| formula | symmetry | case | theory | remark | result |
|---|---|---|---|---|---|
| Cs2Au2SnS4 | Fddd, orthorhombic | - | r2SCAN+rVV10 | - | vibrational free energy (50 K) 26 meV/atom; vibrational free energy (100 K) 18 meV/atom; vibrational free energy (200 K) -10 meV/atom; vibrational free energy (298 K) -48 meV/atom; vibrational free energy (600 K) -210 meV/atom; vibrational free energy (1000 K) -483 meV/atom |
| Dion–Jacobson RbNdTa2O7 | P4/mmm, tetragonal | conduction electrons | r2SCAN + SOC | - | highest power factor over relaxation time (300 K) 5.3 ×10¹⁰ W/(m K² s); highest power factor over relaxation time (600 K) 13 ×10¹⁰ W/(m K² s); highest power factor over relaxation time (900 K) 23 ×10¹⁰ W/(m K² s) |
| Cs2PtCl4 | P4/mmm, tetragonal | free holes | r2SCAN + SOC | The holes are so heavy that they may hop rather than move in bands, which the calculation assumes | Seebeck coefficient at 300 K (doping 1e+18 per cm³) 667 μV/K; Seebeck coefficient at 300 K (doping 1e+19 per cm³) 469 μV/K; Seebeck coefficient at 300 K (doping 1e+20 per cm³) 274 μV/K; Seebeck coefficient at 300 K (doping 1e+21 per cm³) 98 μV/K |
| MnPt3O8 | R-3m, rhombohedral | for T = 600 K | r2SCAN+rVV10 | - | median free path (heat carriers) 72 nm; median speed (heat carriers) 3.5 km/s; median lifetime (heat carriers) 17 ps |
| ordered Ba0.5Sr0.5Hf0.5Zr0.5O3 | P21, monoclinic | - | r²SCAN | - | spontaneous polarisation 3.2 μC/cm²; switching barrier upper bound 0.1 meV/atom; polar well depth upper bound 0.1 meV/atom; non-polar reference's energy above the crystal 0.1 meV/atom |
| In2WO4 | P-3m1, trigonal | O 1s XPS peak | HSE06 | - | binding energy from the valence band top 528.71 eV |
| Ni3PdSi4 | P21/m, monoclinic | for T = 300 K | r²SCAN | - | median free path (heat carriers) 41 nm; median speed (heat carriers) 3.6 km/s; median lifetime (heat carriers) 10 ps |
| K8SnSb4 | Fd-3m, cubic | - | r2SCAN+rVV10 and r2SCAN | - | electron Frohlich coupling 0.597; electron polaron binding 10 meV; electron polaron mass 0.19 m_e; mean longitudinal polar phonon 17 meV |